Calculated properties

Fe₂Co₂Al in #166, (0001) slab, 4.1 Å thick by PBEsol -> work function Φ 3.99 eV
CoCu₂Al₄ in #166, (11-20) slab, 6.9 Å thick by LDA (remark: doubtful) -> work function Φ 4.40 eV
VMo₄Si₃ in #140, (101) slab, 10.7 Å thick by LDA -> work function Φ 4.35 eV
In₂Ga₄Te₅Se, point defect Sb_Te (site 3 of 5) in a sheet, 1/15 substitution by PBEsol (remark: doubtful) -> work function Φ 5.05 eV
Co₄PtNi₄ in #139, (110) slab, 21.2 Å thick by r²SCAN (remark: doubtful: the run may have ended in a false, metastable or unconverged electronic or spin state) -> work function Φ 4.79 eV
SrAu₃Sn₃ in #59, (001) slab, 9.5 Å thick by r2SCAN+SOC -> work function Φ 4.41 eV
Ba₃Sr₂Ca in #65, (100) slab, 16.6 Å thick by optB88-vdW -> work function Φ 2.45 eV
VIr₃ in #194, (10-10) slab, 9.4 Å thick by r2SCAN+SOC -> work function Φ 5.21 eV
WAlO₄ in #14, (010) slab, 9.0 Å thick by r²SCAN -> work function Φ 4.78 eV
MoRuGe, (11-20)-oriented slab, ≈8-Å-thick layer with the outermost Ru substituted by W, indices in the ordered crystal's lattice basis by r²SCAN -> work function Φ 4.67 eV
Pd₄Au₃Sn₂ in #12, (100) slab, 8.4 Å thick by r2SCAN+SOC -> work function Φ 4.62 eV
Fe₄Co₃Pd in #139, (100) slab, 9.6 Å thick by r²SCAN -> work function Φ 4.78 eV
ScIrGa₂, (110)-oriented slab, ≈8-Å-thick layer with the outermost Sc substituted by Y, indices in the ordered crystal's lattice basis by mBEEF -> work function Φ 3.13 eV
Ti₃Mo₂Pt in #123, (110) slab, 4.4 Å thick by HISS -> work function Φ 4.40 eV
BaAuO₂ in #166, (11-20) slab, 4.2 Å thick by BEEF-vdW -> work function Φ 4.89 eV
WPt₃ in #59, (001) slab, 9.7 Å thick by MS-B86bl -> work function Φ 5.21 eV
BaPdP in #194, (11-20) slab, 8.3 Å thick by r²SCAN -> work function Φ 3.09 eV
V₂S₃ in #167, (11-20) slab, 11.2 Å thick by r²SCAN (remark: doubtful: the cells may be in different spin or electronic states, so their differences needn't come from the stated change) -> work function Φ 5.37 eV
RuGaO₄, (001)-oriented slab, approximately 8 Å in thickness, {101}-oriented in the parent tetragonal frame, selenium in place of the outermost oxygen by PBEsol -> work function Φ 5.10 eV
Ru₂CoCuAl₄ in #99, (110) slab, 8.4 Å thick by HSE06 (remark: doubtful) -> work function Φ 4.79 eV
La3CoGa3Ge2 in P-62m, (10-10) surface, 12.4 Å film by PBEsol -> work function Φ 2.82 eV
ZnIn2S4, neutral S vacancy (next to 3 Zn) in a sheet, 28-atom cell by PBEsol (remark: doubtful) -> work function Φ 4.80 eV
Y₂ZrCo₂ in #71, (100) slab, 7.5 Å thick by r²SCAN -> work function Φ 3.18 eV
La₃In₂Ga₂ in #12, (010) slab, 10.4 Å thick by BLYP -> work function Φ 2.23 eV
Zr₄RuAlC₂ in #187, (11-20) slab, 8.1 Å thick by r²SCAN -> work function Φ 3.09 eV
PuRh₃ in #221, (111) slab, 11.4 Å thick by PBEsol -> work function Φ 4.11 eV
RuCo₂CuAl₄ in #139, (100) slab, 7.9 Å thick by HSE06 (remark: doubtful) -> work function Φ 4.90 eV
Mo₃MnGa₂C₂ in #156, (11-20) slab, 4.5 Å thick by r²SCAN -> work function Φ 4.02 eV
Ta₂Mo₅ in #166, (10-11) slab, 11.4 Å thick by HSE06 -> work function Φ 3.85 eV
HfNb₅C₄ in #12, (100) slab, 6.6 Å thick by mBEEF -> work function Φ 4.10 eV
TaIrZn₂ in #119, (100) slab, 4.2 Å thick by vdW-DF-C09 -> work function Φ 3.59 eV
HgSnBi₂ in #166, (11-20) slab, 4.4 Å thick by PBEsol (remark: doubtful) -> work function Φ 4.52 eV